Simulation summary

We ran LAK on r2SCAN geometries on an O atom (bonded to 2 In and 1 Ga; 2.97 Å from the defect) at interstitial H (charge -1; as a hydroxyl; nearest metals Ga at 2.3 Å, Zn at 2.4 Å, In at 2.6 Å, Zn at 2.9 Å and In at 3.0 Å) in amorphous InGaZnO4 of low density (4.75 g/cm³) (remark: such values missed their lab check; a learned potential made the glass; metals trap two of the electrons, and in HSE06 such forms are almost never as stable as charge +1) and found that its quadrupole coupling C_Q of ¹⁷O is 5.70 MHz.